Cu2BeSnS4 (I-42m), self-trapped electron
functional: DFT-r2SCAN
remark: no self-trapped carrier was found
trapping energy: 0.00 eV

BaAg2SnSe4 (I222), self-trapped hole
functional: r2SCAN+rVV10
remark: no self-trapped carrier was found
trapping energy: 0.00 eV

FeAl3 (P4_2/mnm, #136), self-trapped electron polaron
functional: DFT-r2SCAN
remark: no self-trapped carrier was found
trapping energy: 0.00 eV

K2Pb(OH)6 (R-3, #148), hole self-trapping
functional: DFT-r2SCAN
trapping energy: 0.84 eV
height of the level above the top of the valence band: 2.75 eV
distortion energy E_dist: 1.91 eV
hopping energy barrier E_hop: 0.38 eV

La4Bi2O9 (P1, #1), self-trapped electron polaron
functional: DFT-r2SCAN
trapping energy: 0.72 eV
energy level below the conduction band minimum: 2.12 eV
distortion energy E_dist: 1.40 eV

Bi2Se2S (R3m, #160), self-trapped electron polaron
functional: r2SCAN+rVV10
remark: no self-trapped carrier was found
trapping energy: 0.00 eV

SrTe2F10 (C2/c), self-trapped electron
functional: r2SCAN+rVV10
trapping energy: 2.18 eV
energy level below the conduction band minimum: 4.89 eV
distortion energy E_dist: 2.71 eV
hopping energy barrier E_hop: 1.06 eV

LaTmO3 (Pnma), self-trapped hole
functional: DFT-r2SCAN
trapping energy: 0.45 eV
height of the level above the top of the valence band: 1.41 eV
distortion energy E_dist: 0.96 eV
hopping energy barrier E_hop: 0.14 eV

CuNb3O8 (P2_1/c, #14), self-trapped electron polaron
functional: DFT-r2SCAN
trapping energy: 0.13 eV
energy level below the conduction band minimum: 0.42 eV
distortion energy E_dist: 0.29 eV

BaGe4O9 (P321, #150), hole self-trapping
functional: DFT-r2SCAN
remark: The perfect crystal gains by a distortion that a defect or a carrier set off in another calculation, so it is probably unstable at 0 K, and these numbers are for the undistorted form
trapping energy: 0.94 eV
height of the level above the top of the valence band: 2.38 eV
distortion energy E_dist: 1.44 eV

GeAsS (Pnna, #52), hole self-trapping
functional: r2SCAN+rVV10
remark: no self-trapped carrier was found
trapping energy: 0.00 eV

Lu5GaS9 (P-1, #2), hole self-trapping
functional: DFT-r2SCAN
trapping energy: 0.12 eV
height of the level above the top of the valence band: 0.62 eV
distortion energy E_dist: 0.50 eV

CaAl2Si2-type BaCd2As2 (P-3m1, #164), hole self-trapping
functional: r2SCAN+rVV10
remark: no self-trapped carrier was found
trapping energy: 0.00 eV

Ba2LaNbO6 (C2/m, #12), self-trapped electron polaron
functional: DFT-r2SCAN
trapping energy: 0.20 eV
energy level below the conduction band minimum: 1.08 eV
distortion energy E_dist: 0.88 eV

C10H8Cl4O6Pb (C2/c, #15), hole self-trapping
functional: r2SCAN+rVV10
trapping energy: 0.59 eV
height of the level above the top of the valence band: 1.53 eV
distortion energy E_dist: 0.94 eV
hopping energy barrier E_hop: 0.25 eV

Cd2SeS (P-4m2, #115), self-trapped electron polaron
functional: r2SCAN+rVV10
remark: no self-trapped carrier was found
trapping energy: 0.00 eV

P2N6H10S (P2_1/c, #14), self-trapped electron polaron
functional: r2SCAN+rVV10
trapping energy: 1.17 eV
energy level below the conduction band minimum: 3.63 eV
distortion energy E_dist: 2.43 eV

pyrite-type PtP2 (Pa-3, #205), self-trapped electron polaron
functional: DFT-r2SCAN
remark: no self-trapped carrier was found
trapping energy: 0.00 eV

YAB (YAl3(BO3)4) (R32), self-trapped hole
functional: DFT-r2SCAN
trapping energy: 1.00 eV
height of the level above the top of the valence band: 2.44 eV
distortion energy E_dist: 1.44 eV
hopping energy barrier E_hop: 0.47 eV

FeAs4 (C222_1, #20), self-trapped electron polaron
functional: DFT-r2SCAN
remark: no self-trapped carrier was found
trapping energy: 0.00 eV

ThNI (P4/nmm, #129), self-trapped electron polaron
functional: r2SCAN+rVV10
remark: no self-trapped carrier was found
trapping energy: 0.00 eV

ZnMoTeO6 (P2_12_12, #18), self-trapped electron polaron
functional: r2SCAN+rVV10
trapping energy: 0.55 eV
energy level below the conduction band minimum: 1.52 eV
distortion energy E_dist: 0.97 eV
hopping energy barrier E_hop: 0.28 eV

Rb2PbO3 (Pnma, #62), hole self-trapping
functional: DFT-r2SCAN
trapping energy: 0.69 eV
height of the level above the top of the valence band: 1.63 eV
distortion energy E_dist: 0.94 eV
hopping energy barrier E_hop: 0.19 eV

PtSi3As2 (P1, #1), self-trapped electron polaron
functional: DFT-r2SCAN
remark: no self-trapped carrier was found
trapping energy: 0.00 eV